## OH-terminated amorphous SiO2 (4.1 OH nm⁻²), reaction O-H* + SiH3Cl → O-SiH3* + HCl (first ligand exchange), simulation box cross-sectional area: 1.45 nm2
r2SCAN+rVV10 results
remark: one patch of a glass that a learned potential made
E_HOMO − E_vac of the slab after the reaction step with any gaseous product removed: -7.80 eV
lowest unoccupied eigenvalue of the final-state slab (E_vac = 0, any gas-phase product removed): -1.62 eV
post-step minus pre-step surface dipole moment per cell (outward positive, any released gas excluded): 0.22 e Å